Simulation summary

formula & space group & theory & result \\
\hline
Rb2Pb2Ti2O7 & #164 & r2SCAN+SOC & valence spin splitting 0.00 meV; valence spin splitting coefficient α 0.00 eV Å; conduction spin splitting 0.00 meV; conduction spin splitting coefficient α 0.00 eV Å \\
Ba3Fe2RuO9 & #164 & r2SCAN+U & electrons per atom (filled shells, Ba 5p) 5.9; band centre from the Fermi level (filled shells, Ba 5p) -10.64 eV; electrons per atom (filled shells, Fe 3d) 5.7; band centre from the Fermi level (filled shells, Fe 3d) -5.60 eV; electrons per atom (filled shells, Ru 4d) 5.5; band centre from the Fermi level (filled shells, Ru 4d) -4.68 eV \\
PtCu5Au2 & #139 & r²SCAN & plasma frequency 6.76 eV; rms Fermi velocity 9.42 ×10⁵ m/s; resistivity times mean free path 10.4 ×10⁻¹⁶ Ω m²; lowest plasma frequency 6.53 eV; highest plasma frequency 7.20 eV; resistivity times mean free path along best axis 9.11 ×10⁻¹⁶ Ω m² \\
Cs2Mg2BiSb & #99 & r2SCAN+rVV10 & hole mass (in the ab plane) 0.40 m_e; hole mass (along c) 3.0 m_e \\